DFT results

* Mo(110) slab with a p(2×1) array of O adatoms in threefold-coordinated hollows (½ monolayer), C atom (bonded to 3 H and C; one of 3 alike) of intact adsorbed tBuCOOH, surface coverage 0.89 nm⁻²: PBEsol ΔSCF on r²SCAN+rVV10 geometries (remark: its lab check passed, but had no case like this; the hole is probably overscreened in this small cell; a charge-transfer final state, so the main line may lie higher) C 1s core-level binding energy (CLBE, Fermi-level reference, aligned to one measured peak) 285.53 eV
* SiO$_2$ (amorphous, 4.1 surface OH per nm²), C atom (in a molecule with no bond to the surface; bonded to O and Ru; C-O 1.14 Å, C-Ru 1.93 Å; one of 2 alike) of intact adsorbed tricarbonyl(1,3-cyclohexadiene)ruthenium, surface coverage 0.69 nm⁻²: PBEsol ΔSCF on r²SCAN+rVV10 geometries (remark: its lab check passed, but had no case like this; one small patch, and a learned potential made the glass; the surface is metastable, as it has a lower form) C 1s core-level binding energy (CLBE, from the surface's pre-adsorption vacuum level, aligned to one measured peak) 292.70 eV
* gaseous bis(tert-butyl)tellurium (Te(tBu)2), C atom (bonded to 3 H and C; one of 6 alike), free gas-phase molecule: r²SCAN ΔSCF on r²SCAN+rVV10 geometries (remark: its lab check passed, but lacked some of these elements) E$_B$(C 1s) (E$_{vac}$ = 0, calibrated to one experimental line) 290.32 eV, C 1s binding energy shift relative to C bonded to 4 H in gas-phase CH$_4$ -0.52 eV, initial-state component of the C 1s binding energy shift with respect to C coordinated by 4 H atoms in gaseous CH$_4$ 0.45 eV, core-hole screening part of the C 1s CLS relative to C coordinated to 4 H in an isolated CH$_4$ molecule -0.97 eV
* clean monoclinic HfO$_2$(001) surface, C atom (in C5H7O2; bonded to 3 H and C; one of 2 alike) of reacted acetylacetone (enol) (split into C5H7O2 (on Hf) and H (on O)), surface coverage 0.95 nm⁻²: r²SCAN ΔSCF on r²SCAN+rVV10 geometries (remark: its lab check passed, but had no case like this; the surface is metastable, as it has a lower form; other products may be lower) C 1s core-level binding energy (CLBE, from the surface's pre-adsorption vacuum level, aligned to one measured peak) 290.96 eV
* amorphous Al2O3 with 7.2 F per nm², C atom (bonded to 3 H and Al; one of 2 alike) of intact adsorbed AlMe2Cl, coverage 0.90 per nm²: HSE06 ΔSCF on r²SCAN+rVV10 geometries (remark: its lab check passed, but had no case like this; one small patch, and a learned potential made the glass; the surface is metastable, as it has a lower form; a bond of the surface opens) C 1s core-level binding energy (CLBE, from the surface's pre-adsorption vacuum level, aligned to one measured peak) 289.35 eV
* Ir(111)-(2×2) with 0.25 ML of O in fcc sites, C atom (in C2H5Ga; bonded to 2 H, C and Ga) of reacted GaEt3 (split into C2H5Ga (on Ir and O), C2H5 (on O) and C2H5 (on Ir)), surface coverage 0.98 nm⁻²: RPBE ΔSCF on r²SCAN+rVV10 geometries (remark: its lab check passed, but had no case like this; other products may be lower) C 1s core-level binding energy (CLBE, Fermi-level reference, aligned to one measured peak) 283.59 eV
* bare Si(100) p(2×2) surface with tilted dimers, C atom (in C6H7; bonded to H and 2 C; one of 4 alike) of reacted Pt(MeCp)Me3 (split into C8H13Pt (on Si) and CH3 (on Si)), surface coverage 0.85 nm⁻²: PBEsol ΔSCF on r²SCAN+rVV10 geometries (remark: its lab check passed, but had no case like this; other products may be lower; less sure, as electrons probably drifted into a level that the hole pulls down) C 1s core-level binding energy (CLBE, from the surface's pre-adsorption vacuum level, aligned to one measured peak) 289.34 eV
* bare Ru(0001), C atom (bonded to 2 H and 2 C) of intact adsorbed Si(nPr)Cl3, coverage 0.99 per nm²: PBEsol ΔSCF on r²SCAN+rVV10 geometries (remark: its lab check passed, but had no case like this; at best metastable, as a reacted form is lower) C 1s core-level binding energy (CLBE, Fermi-level reference, aligned to one measured peak) 284.90 eV
* bare, unpassivated NiSi(010) (space group No. 62, Pnma setting, b shortest), C atom (bonded to 2 C and O, and to Ni of the surface) of intact adsorbed acetylacetone (enol), surface coverage 0.89 nm⁻²: PBEsol ΔSCF on r²SCAN+rVV10 geometries (remark: its lab check passed, but had no case like this; the thin slab distorts; the surface is metastable, as it has a lower form) C 1s core-level binding energy (CLBE, Fermi-level reference, aligned to one measured peak) 286.28 eV
* clean C54-TiSi$_2$(001), C atom (bonded to H and 2 C, and to Ti of the surface) of intact adsorbed HfCp(NMe2)3, surface coverage 0.64 nm⁻²: RPBE ΔSCF on r²SCAN+rVV10 geometries (remark: its lab check passed, but had no case like this; the thin slab distorts; the surface is metastable, as it has a lower form; partly dissociated, with a bond stretched by over 18%) C 1s core-level binding energy (CLBE, Fermi-level reference, aligned to one measured peak) 284.19 eV
* gaseous (2,4-dimethylpentadienyl)(ethylcyclopentadienyl)ruthenium (Ru(EtCp)(dmpd)), C atom (bonded to H, 2 C and Ru; C-C 1.43 Å, C-Ru 2.22 Å; one of 2 alike), free gas-phase molecule: HSE06 ΔSCF on r²SCAN+rVV10 geometries (remark: its lab check passed, but lacked some of these elements) E$_B$(C 1s) (E$_{vac}$ = 0, calibrated to one experimental line) 289.86 eV, C 1s binding energy shift relative to C bonded to 4 H in gas-phase CH$_4$ -0.98 eV
* bare, unpassivated (110) RuAl, C atom (bonded to 3 H and N; one of 6 alike) of intact adsorbed Sn(NMe2)4, surface coverage 1.00 nm⁻²: RPBE ΔSCF on r²SCAN+rVV10 geometries (remark: its lab check passed, but had no case like this; partly dissociated, with a bond stretched by over 18%; at best metastable, as a reacted form is lower) C 1s core-level binding energy (CLBE, Fermi-level reference, aligned to one measured peak) 285.07 eV
* bixbyite In$_2$O$_3$ exposing an adsorbate-free (111) plane, C atom (in C3H9Si; bonded to 3 H and Si; one of 3 alike) of reacted SiMe3Cl (split into C3H9Si (on O) and Cl (on In)), surface coverage 0.56 nm⁻²: r²SCAN ΔSCF on r²SCAN+rVV10 geometries (remark: its lab check passed, but had no case like this; other products may be lower) C 1s core-level binding energy (CLBE, from the surface's pre-adsorption vacuum level, aligned to one measured peak) 288.74 eV
* pristine W(110), C atom (in C6H13S; bonded to 2 H, C and S) of reacted HexSH (split into C6H13S (on W) and H (on W)), surface coverage 0.88 nm⁻²: r²SCAN ΔSCF on r²SCAN+rVV10 geometries (remark: its lab check passed, but had no case like this; other products may be lower) C 1s core-level binding energy (CLBE, Fermi-level reference, aligned to one measured peak) 284.87 eV
* bare, unpassivated (10$\bar{1}$0) AlN, C atom (in C5H7O2; bonded to H and 2 C) of reacted acetylacetone (enol) (split into C5H7O2 (on Al and N) and H (on N)), surface coverage 1.08 nm⁻²: r²SCAN ΔSCF on r²SCAN+rVV10 geometries (remark: its lab check passed, but had no case like this; other products may be lower) C 1s core-level binding energy (CLBE, from the surface's pre-adsorption vacuum level, aligned to one measured peak) 288.12 eV
* (0001) face of beta-Si$_3$N$_4$ bearing 6.0 NH$_2$ and 6.0 NH species per square nanometre, C atom (in C3H9AlNO; bonded to 3 H and C; one of 2 alike) of the adsorbed product of the step N-AlMe(OiPr)* + NH3 → N-Al(NH2)(OiPr)* + CH4 (earlier: AlMe2(OiPr) monomer binds at N-H and loses Me as CH4), surface coverage 0.67 nm⁻²: r²SCAN ΔSCF on r²SCAN+rVV10 geometries (remark: its lab check passed, but had no case like this; the product may have lower forms) C 1s core-level binding energy (CLBE, from the surface's pre-adsorption vacuum level, aligned to one measured peak) 288.78 eV
* bare monoclinic ZrO2(-111), C atom (in C5HF6O2; bonded to O and 2 C; one of 2 alike) of reacted hexafluoroacetylacetone (enol) (split into C5HF6O2 (on Zr) and H (on O)), coverage 0.75 per nm²: r²SCAN ΔSCF on r²SCAN+rVV10 geometries (remark: its lab check passed, but had no case like this; other products may be lower; less sure, as electrons probably drifted into a level that the hole pulls down) C 1s core-level binding energy (CLBE, from the surface's pre-adsorption vacuum level, aligned to one measured peak) 292.93 eV
* gaseous butylphosphonic acid (BuPO3H2), C atom (bonded to 2 H and 2 C; C-C 1.52 Å), free gas-phase molecule: r²SCAN ΔSCF on r²SCAN+rVV10 geometries E$_B$(C 1s) (E$_{vac}$ = 0, calibrated to one experimental line) 290.71 eV, C 1s binding energy shift relative to C bonded to 4 H in gas-phase CH$_4$ -0.13 eV, initial-state component of the C 1s binding energy shift with respect to C coordinated by 4 H atoms in gaseous CH$_4$ 0.68 eV, core-hole screening part of the C 1s CLS relative to C coordinated to 4 H in an isolated CH$_4$ molecule -0.81 eV
* hydroxyl-terminated wurtzite ZnO(0001) with bridging OH at a surface density of 5.6 nm⁻², C atom (bonded to 2 H, O and C) of intact adsorbed EtOH, surface coverage 0.92 nm⁻²: PBEsol ΔSCF on r²SCAN+rVV10 geometries (remark: the slab has an unscreened polarization field; the slab's own field lowers the top's lines by roughly 0.2 eV against the substrate's; at best metastable, as a reacted form is lower; a bond of the surface opens) C 1s core-level binding energy (CLBE, from the surface's pre-adsorption vacuum level, aligned to one measured peak) 290.02 eV
* clean Si-Co-Si trilayer-terminated CoSi$_2$(111), C atom (bonded to H, 2 C and Pt; one of 3 alike) of intact adsorbed Pt(MeCp)Me3, surface coverage 0.91 nm⁻²: PBEsol ΔSCF on r²SCAN+rVV10 geometries (remark: its lab check passed, but had no case like this) C 1s core-level binding energy (CLBE, Fermi-level reference, aligned to one measured peak) 284.69 eV
* gaseous tetrakis(diethylamido)hafnium (Hf(NEt2)4), C atom (bonded to 3 H and C; one of 8 alike), free gas-phase molecule: r²SCAN ΔSCF on r²SCAN+rVV10 geometries (remark: its lab check passed, but lacked some of these elements) E$_B$(C 1s) (E$_{vac}$ = 0, calibrated to one experimental line) 289.97 eV, C 1s binding energy shift relative to C bonded to 4 H in gas-phase CH$_4$ -0.87 eV, initial-state component of the C 1s binding energy shift with respect to C coordinated by 4 H atoms in gaseous CH$_4$ 0.11 eV, core-hole screening part of the C 1s CLS relative to C coordinated to 4 H in an isolated CH$_4$ molecule -0.98 eV
* InGaZnO$_4$ (amorphous, 6.9 surface OH per nm²), C atom (in CO2; bonded to 2 O, and to O of the surface) of reacted CO2 (turned into CHO3 (with OH from the slab, on In and Zn)), surface coverage 0.86 nm⁻²: PBEsol ΔSCF on r²SCAN+rVV10 geometries (remark: its lab check passed, but had no case like this; one small patch, and a learned potential made the glass; the surface is metastable, as it has a lower form; other products may be lower; less sure, as electrons probably drifted into a level that the hole pulls down) C 1s core-level binding energy (CLBE, from the surface's pre-adsorption vacuum level, aligned to one measured peak) 294.56 eV
* gaseous diethoxy(methyl)silane (SiHMe(OEt)2), C atom (bonded to 3 H and C; one of 2 alike), free gas-phase molecule: HSE06 ΔSCF on r²SCAN+rVV10 geometries E$_B$(C 1s) (E$_{vac}$ = 0, calibrated to one experimental line) 290.63 eV, C 1s binding energy shift relative to C bonded to 4 H in gas-phase CH$_4$ -0.21 eV
* bare, unpassivated (110) NiAl, C atom (bonded to 3 H and Si; one of 3 alike) of intact adsorbed SiMe3(OMe), surface coverage 1.08 nm⁻²: r²SCAN ΔSCF on r²SCAN+rVV10 geometries (remark: its lab check passed, but had no case like this; the hole is probably overscreened in this small cell) C 1s core-level binding energy (CLBE, Fermi-level reference, aligned to one measured peak) 284.71 eV
* gaseous trimethylphosphine (PMe3), C atom (bonded to 3 H and P; one of 3 alike), free gas-phase molecule: HSE06 ΔSCF on r²SCAN+rVV10 geometries E$_B$(C 1s) (E$_{vac}$ = 0, calibrated to one experimental line) 290.30 eV, C 1s binding energy shift relative to C bonded to 4 H in gas-phase CH$_4$ -0.54 eV
* gaseous (1,5-cyclooctadiene)dimethylplatinum (PtMe2(cod)), C atom (bonded to 3 H and Pt; one of 2 alike), free gas-phase molecule: RPBE ΔSCF on r²SCAN+rVV10 geometries (remark: its lab check passed, but lacked some of these elements) E$_B$(C 1s) (E$_{vac}$ = 0, calibrated to one experimental line) 288.78 eV, C 1s binding energy shift relative to C bonded to 4 H in gas-phase CH$_4$ -2.07 eV
* bare, unpassivated (100) TiN, C atom (bonded to H and 2 C; one of 3 alike) of intact adsorbed Pt(MeCp)Me3, surface coverage 0.86 nm⁻²: PBEsol ΔSCF on r²SCAN+rVV10 geometries (remark: its lab check passed, but had no case like this; partly dissociated, with a bond stretched by over 18%) C 1s core-level binding energy (CLBE, Fermi-level reference, aligned to one measured peak) 284.47 eV
* gaseous triethoxyborane (B(OEt)3), C atom (bonded to 2 H, O and C; one of 3 alike), free gas-phase molecule: HSE06 ΔSCF on r²SCAN+rVV10 geometries E$_B$(C 1s) (E$_{vac}$ = 0, calibrated to one experimental line) 292.05 eV, C 1s binding energy shift relative to C bonded to 4 H in gas-phase CH$_4$ 1.21 eV
* gaseous butanethiol (BuSH), C atom (bonded to 3 H and C), free gas-phase molecule: r²SCAN ΔSCF on r²SCAN+rVV10 geometries E$_B$(C 1s) (E$_{vac}$ = 0, calibrated to one experimental line) 290.64 eV, C 1s binding energy shift relative to C bonded to 4 H in gas-phase CH$_4$ -0.20 eV, initial-state component of the C 1s binding energy shift with respect to C coordinated by 4 H atoms in gaseous CH$_4$ 0.37 eV, core-hole screening part of the C 1s CLS relative to C coordinated to 4 H in an isolated CH$_4$ molecule -0.57 eV
* gaseous methyltrioxorhenium (ReO3Me), C atom (bonded to 3 H and Re), free gas-phase molecule: RPBE ΔSCF on r²SCAN+rVV10 geometries (remark: its lab check passed, but lacked some of these elements) E$_B$(C 1s) (E$_{vac}$ = 0, calibrated to one experimental line) 291.43 eV, C 1s binding energy shift relative to C bonded to 4 H in gas-phase CH$_4$ 0.59 eV
* bare Al(111), C atom (in C2H5Zn; bonded to 3 H and C) of reacted ZnEt2 (split into C2H5Zn (on Al) and C2H5 (on Al)), coverage 0.91 per nm²: r²SCAN ΔSCF on r²SCAN+rVV10 geometries (remark: its lab check passed, but had no case like this; other products may be lower; a charge-transfer final state, so the main line may lie higher) C 1s core-level binding energy (CLBE, Fermi-level reference, aligned to one measured peak) 284.54 eV
* H/Si$_{0.5}$Ge$_{0.5}$(100)-(2×1) with two H per dimer, one on each atom, C atom (in C9H24HfN3; bonded to 3 H and C; one of 3 alike) of the adsorbed product of the step Si-H* + Hf(NEtMe)4 → Si-Hf(NEtMe)3* + HNEtMe, surface coverage 0.82 nm⁻²: r²SCAN ΔSCF on r²SCAN+rVV10 geometries (remark: its lab check passed, but had no case like this; one random arrangement of the alloy; the product may have lower forms) C 1s core-level binding energy (CLBE, from the surface's pre-adsorption vacuum level, aligned to one measured peak) 289.86 eV